DFT results

Task: estimate the r2SCAN result for TiCoAgCu (space group P4mm) (under 2 GPa pressure).
Answer: change in volume -1.344 %

Task: estimate the r2SCAN result for stannite Cu2CdGeTe4 (under 1 GPa pressure).
Answer: change in volume -1.843 %

Q: What does r2SCAN give for chalcopyrite AgAlS2 (under 1 GPa pressure)?
A: The change in volume is -1.371 %.

Task: estimate the PBEsol result for chalcopyrite CuAlS2 (space group I-42d) (at 4 GPa).
Answer: change in volume -3.949 %

Task: estimate the HSE06+D3 result for alpha-CO (under 1 GPa pressure) (remark: doubtful: two programs disagree under rVV10).
Answer: change in volume -15.36 %

Task: estimate the PBEsol result for 1T-PdSe2 (space group P-3m1) (at 5 GPa).
Answer: change in volume -5.404 %

Q: What does r2SCAN give for InGaB2N4 (space group I-42m) (at 3 GPa)?
A: The change in volume is -1.204 %.

Q: What does HSE06 give for SrZnO2 (space group R-3m) (under 3 GPa pressure)?
A: The change in volume is -4.635 %.

Task: estimate the HSE06 result for chalcopyrite ZnSnN2 (space group I-42d) (at 5 GPa).
Answer: change in volume -3.024 %

Q: What does r2SCAN give for MgRh5 (space group R32) (under 6 GPa pressure)?
A: The change in volume is -2.495 %.

Q: What does r2SCAN give for BaSr3Ni4Si4 (space group I4mm) (under 2 GPa pressure)?
A: The change in volume is -6.514 %.

Task: estimate the r2SCAN result for Zn2SnSe4 (space group I-4) (at 3 GPa).
Answer: change in volume -6.265 %

Q: What does r2SCAN give for ScTiP2 (space group R-3m) (at 20 GPa)?
A: The change in volume is -12.08 %.

Q: What does HSE06 give for InGa4P2As3 (space group R3m) (under 3 GPa pressure)?
A: The change in volume is -3.671 %.

Task: estimate the r2SCAN result for AlBP2 (space group R3m) (under 8 GPa pressure).
Answer: change in volume -6.278 %

Task: estimate the HSE06+D3 result for C5N4 (space group R3c) (at 1 GPa).
Answer: change in volume -9.057 %

Task: estimate the r2SCAN+D3(BJ) result for TaPt2SSe5 (space group P3m1) (at 1 GPa).
Answer: change in volume -2.849 %

Q: What does r2SCAN+rVV10 give for Sn2PtSSe5 (space group P3m1) (under 2 GPa pressure)?
A: The change in volume is -5.402 %.

Q: What does r2SCAN give for V2S3 (space group R-3c) (under 2 GPa pressure)?
A: The change in volume is -1.501 %.

Q: What does r2SCAN+rVV10 give for TiMnTe4 (space group P-3m1) (under 2 GPa pressure)?
A: The change in volume is -5.598 %.

Q: What does r2SCAN give for ScAl2N3 (space group P3m1) (under 16 GPa pressure)?
A: The change in volume is -7.338 %.

Task: estimate the r2SCAN result for InBNP (space group R3m) (at 5 GPa).
Answer: change in volume -3.354 %

Q: What does r2SCAN give for AlB3As4 (space group R3m) (under 8 GPa pressure)?
A: The change in volume is -6.107 %.

Task: estimate the r2SCAN+rVV10 result for HfSeTe (space group P3m1) (under 4.5 GPa pressure).
Answer: change in volume -10.28 %